DFT results

Within DFT (PBEsol), a random distribution of Ag on the Ir sublattice of cubic Ir (iridium) in Fm-3m (concentration of 12.0 per 100 host sites) is found to have a shortest distance from Ag to the nearest Ag of 2.68 Å, a shortest distance from Ag to the nearest Ir of 2.68 Å and a shortest distance from Ir to the nearest Ir of 2.60 Å.